| Compound | Symmetry | Case | Theory | Remark | Result |
|---|---|---|---|---|---|
| Sc<sub>3</sub>GaN | Pm-3m | - | DFT-PBEsol | - | DOS within ~0.2 eV of E<sub>F</sub> 0.426 states/eV per atom; Hill shear modulus 93.82 GPa; aggregate Young's modulus Y (VRH) 223.3 GPa; elastic constant C<sub>11</sub> 260.4 GPa; elastic constant C<sub>12</sub> 49.71 GPa; elastic constant C<sub>44</sub> 86.84 GPa |
| CoNiGeSi | Pmn21 | on the lattice of IrNiGeSi | DFT-r2SCAN | doubtful | DOS within ~0.2 eV of E<sub>F</sub> 0.297 states/eV per atom |
| Y<sub>4</sub>AsTe<sub>3</sub> | Cmmm | - | BEEF-vdW | - | DOS within ~0.2 eV of E<sub>F</sub> 0.448 states/eV per atom |
| ZrWSeTe<sub>3</sub> | P3m1 | - | r²SCAN+rVV10 | - | DOS within ~0.2 eV of E<sub>F</sub> 0.245 states/eV per atom |
| ScRuSi | P-62m | - | DFT-r2SCAN | - | DOS within ~0.2 eV of E<sub>F</sub> 0.219 states/eV per atom |
| 3R-NbS<sub>2</sub> | - | under biaxial strain of +1% in the (0001) plane, other dimensions fixed | DFT-r2SCAN | - | DOS within ~0.2 eV of E<sub>F</sub> 0.966 states/eV per atom; avg. Fermi velocity v<sub>F</sub> 2.074 10⁵ m/s |
| Ta<sub>2</sub>Co | I4/mcm | -3% (001) biaxial strain | r²SCAN+SOC | - | DOS within ~0.2 eV of E<sub>F</sub> 0.805 states/eV per atom; total energy per atom referenced to zero strain 41.91 meV per atom; average in-plane stress (tensile positive) -15.19 GPa |
| LaZnGe<sub>3</sub> | I-4m2 | - | DFT (LDA) | - | DOS within ~0.2 eV of E<sub>F</sub> 0.381 states/eV per atom |